Calculated properties

Cl–Hg pair (neutral atoms, isolated), lowest potential curve found, separated-atom asymptote set to zero | scalar-relativistic Hartree-Fock (remark: not checked against measurements) | interaction energy (0.3 Å apart) 7939.8 eV | interaction energy (0.35 Å apart) 5354.3 eV | interaction energy (0.4 Å apart) 3722.1 eV | interaction energy (0.45 Å apart) 2643.5 eV | interaction energy (0.5 Å apart) 1922.1 eV | interaction energy (0.6 Å apart) 1087.4 eV
gaseous Zn(OH)(iPr-amd), name: (N,N'-diisopropylacetamidinato)(hydroxo)zinc | ωB97M-V//ωB97X-D3(BJ) (remark: not checked against measurements; the ion is at best metastable) | anion vertical detachment energy 0.85 eV
an O vacancy in amorphous In-Zn oxide (In:Zn = 1:3), 27 sampled sites that can trap electrons, Fermi level at the conduction band minimum | r2SCAN (remark: a learned potential made the glass; not checked against measurements) | share of sites whose stable charge is +2 100 %
vacant O site near the boundary between non-crystalline Al2O3 and non-crystalline SiO2, 6.1 Å into the amorphous SiO2 from interface 1, total charge 0, reaction: among the atoms of Si-Si + H2, a step that breaks H-H and forms Si-H and Si-H | RPBE (remark: one path at one site in one model; a more direct path may be much lower; may include a change elsewhere in the stack; not checked against measurements) | energy of the transition state relative to the neutral site alone and H2 in the gas 1.36 eV
polar orthorhombic (Pca21) Hf0.5Zr0.5O2 with Ge on 3.12% of the cation sites, stress-free, one quasi-random Zr16Hf15GeO64 cell | r²SCAN+rVV10 | mean static permittivity (at fixed strain) 23.2 | static permittivity along the long axis a (at fixed strain) 19.8 | static permittivity along b (at fixed strain) 25.2 | static permittivity along the polar axis c (at fixed strain) 24.6
an isolated pair of neutral Ne and Ti atoms, lowest electronic state found, spin-unrestricted | scalar-relativistic CCSD(T) (remark: unlike r2SCAN's) | net number of unpaired spins (0.125 Å apart) 0.00 | net number of unpaired spins (0.15 Å apart) 0.00 | net number of unpaired spins (1.8 Å apart) 2 | net number of unpaired spins (2 Å apart) 2 | net number of unpaired spins (2.2 Å apart) 2 | net number of unpaired spins (2.4 Å apart) 2
hydroxylated α-Al2O3 substrate, (0001) face, bridging OH site density 15.3 nm⁻², reaction O-H* + SiH(NMe2)3 → O-SiH(NMe2)2* + HNMe2 (first ligand exchange), 1.37 nm² surface cell | RPBE//r²SCAN+rVV10 (remark: not checked against measurements) | reaction energy (from the separated reactants to the separated products) 0.29 eV | reaction energy (from the separated reactants to the adsorbed products, before desorption) 0.73 eV | desorption energy of the gaseous product -0.45 eV
aqueous half-reaction [Cu(C2H3N3)(H2O)5]²⁺ + e⁻ ⇌ [Cu(C2H3N3)(H2O)2]⁺ + 3 H2O, ligand, in any protonation state: 1,2,3-triazole | LC-ωPBE-D3(BJ)/SMD//B3LYP-D4 with no outer waters and a literature proton hydration energy (remark: the same calculation in ωB97M-V/SMD missed its lab check; the method's mean absolute error on like measurements is 0.44 V) | standard reduction potential vs SHE 0.91 V
amorphous InGaZnO4 of low density (4.75 g/cm³), Zn atom (with a share of the trapped electrons; neighbours O at 1.93, 1.94 and 2.03 Å; nearest metal In at 2.64 Å; 1.99 Å from the defect) at an O vacancy holding one H (charge -1; as H on metal; the missing O was bonded to 1 In, 1 Ga and 1 Zn; nearest metals In at 2.0 Å, Zn at 2.0 Å, Ga at 2.0 Å, Ga at 3.0 Å and Zn at 3.7 Å) | HSE06 ΔSCF on r²SCAN geometries (remark: not checked against measurements; a learned potential made the glass; it may ionize in a larger cell; metals trap two of the electrons, and in HSE06 such forms are almost never as stable as charge +1; without the cell's charged background, about 0.2 eV higher per unit of positive charge) | core-level Zn 2p binding-energy shift (relative to its element's mean in the defect-free film) -0.98 eV
oxidation by aqueous H2O2 of the Si–Si bond in silicon modeled as a Si(SiH3)2(OH)–SiH3 cluster, with 6 extra water molecules treated explicitly, 1 mol L⁻¹ etchant, oxidation via a multistep mechanism | ωB97M-V/SMD//B3LYP-D4 (remark: this method missed its lab check) | electronic energy of the reactant complex relative to the separated reactants -39.2 kJ/mol | electronic energy of the first transition state relative to the separated reactants (Si-O forms and 2 H transfers) 28.8 kJ/mol | electronic energy of the intermediate relative to the separated reactants (adduct) 13.2 kJ/mol | electronic energy of the second transition state relative to the separated reactants (Si-O forms, Si-Si breaks, O-O breaks and 2 H transfers) 32.6 kJ/mol | electronic energy of the product complex relative to the separated reactants -562.2 kJ/mol
the reaction Mo((CH3)3CN)2Cl2(g) + 1/2 N2H4(g) → Mo(s) + 2 CH3C(CH2)CH3(g) + H2(g) + 3/2 N2(g) + 2 HCl(g) | r²SCAN+rVV10//rev-vdW-DF2 (remark: this method missed its lab check, putting depositions too far uphill) | electronic reaction energy 3.14 eV | reaction free energy with each gas at 1 bar (200 °C) -0.96 eV | reaction free energy with each gas at 1 bar (300 °C) -1.68 eV | reaction free energy with each gas at 1 bar (400 °C) -2.40 eV
the gas-phase dissociative ionization e⁻ + RhCp(C2H4)2 → Rh(C2H4)2⁺ + Cp + 2 e⁻ | r²SCAN-D4//ωB97X-D3(BJ) (remark: not checked against measurements; a ground state's spin is unsure) | thermochemical threshold energy at 0 K 10.24 eV
Fe (iron) (#229), sheared along [1-10] on (110), cell otherwise free to relax | PBEsol | strain energy (at 21% shear strain) 92.7 meV/atom | strain energy (at 24.5% shear strain) 118.4 meV/atom
Al (Fm-3m), Au on Al's site at the 1/2⟨110⟩ edge dislocation, Burgers vector 1/2⟨110⟩, line along ⟨112⟩, glide plane (111), one defect per 9.8 Å of line | r²SCAN on PBEsol geometries (remark: this method missed its lab check) | binding energy to the dislocation (positive if they attract) 0.14 eV
gaseous MoCl4, p = 10 Pa, p(N2) = 100 Pa | r²SCAN-D4//PBE0-D3(BJ) (remark: not checked against measurements; a ground state's spin is unsure) | log10 of the equilibrium fraction of formula units that are monomers (100 °C) 0.0 | log10 of the equilibrium fraction of formula units that are monomers (200 °C) 0.0 | log10 of the equilibrium fraction of formula units that are monomers (300 °C) 0.0 | log10 of the equilibrium fraction of formula units that are monomers (400 °C) 0.0
the reaction CH3CN* + O* → CH2CN* + OH* on W(110) | rev-vdW-DF2 (remark: this method missed its lab check) | activation barrier from the separately adsorbed reactants 1.87 eV
ZnO (zinc(II) oxide), Mn at the Zn position (MnZn), ground-state configuration in each charge state | DD-r²SCAN (remark: not checked against measurements) | relaxation volume (charge 0) 3.1 Å³ | slope of the formation energy with tensile biaxial strain in the (001) plane (charge 0) -33 meV/% | slope of the formation energy with tensile strain under uniaxial stress along [100] (charge 0) -9 meV/%
amorphous In-Ga oxide (In:Ga = 1:2), In atom (bonded to 5 O; to 6 O without the defect; 2.59 Å from the defect) at interstitial H (charge -1; as a hydroxyl; nearest metals In at 2.6 Å, In at 2.8 Å, Ga at 2.9 Å, Ga at 3.0 Å and Ga at 3.4 Å) | r2SCAN (remark: such values missed their lab check, which had only other elements; a learned potential made the glass; metals trap two of the electrons, and in HSE06 such forms are almost never as stable as charge +1) | quadrupole coupling C_Q of ¹¹⁵In 180 MHz | field-gradient asymmetry η 0.68
reactant-complex minimum on the gas-phase potential energy surface for HfI4 + cyclo[OSiH2OSiH2] → Hf(OSiH2OSiH2I)I3, singlet; second reactant: a molecular model of a siloxane ring of two Si; surface modeled: silica | PW6B95-D3(BJ)//ωB97X-D3(BJ) (remark: not checked against measurements) | enthalpy at 298 K relative to the separated reactants -92.8 kJ/mol
Hf-substitutional Nb in freestanding ML 1T-HfSe2 | r²SCAN+rVV10 (remark: not checked against measurements) | formation energy when neutral (from bcc Nb and hcp Hf) 2.26 eV
Kr–Hg pair (neutral atoms, isolated), lowest potential curve found, separated-atom asymptote set to zero | scalar-relativistic ωB97M-V (remark: not checked against measurements) | interaction energy (1.4 Å apart) 48.71 eV | interaction energy (1.5 Å apart) 33.56 eV | interaction energy (1.6 Å apart) 23.37 eV | interaction energy (1.8 Å apart) 11.71 eV | interaction energy (2 Å apart) 6.112 eV | interaction energy (2.2 Å apart) 3.286 eV
Sn-doped Rh Σ5 (210)[001] symmetric tilt grain boundary (fcc), areal solute density 1/0.81 nm⁻² | RPBE (remark: only its sign in r2SCAN was checked against measurements) | Rice-Wang change in the work of separation per solute atom (negative if embrittling) (solute at its most stable site on either fracture surface) -1.13 eV
protonolysis reaction SiF4(g) + HCOOH(g) → SiF3OCHO(g) + HF(g) | r²SCAN-D4//ωB97X-D3(BJ) (remark: the same calculation in ωB97M-V missed its lab check on activation energies; the saddle lies below the separated products) | activation enthalpy at 298 K (from separated reactants, singlet path) 35.6 kJ/mol
gas-phase dissociation CoMe(CO)3⁻ → Co(CO)3⁻ + CH3 | ωB97M-V//ωB97X-D3(BJ) (remark: not checked against measurements; far from the other functionals; the double hybrid and the other functionals disagree) | dissociation energy at 0 K 1.80 eV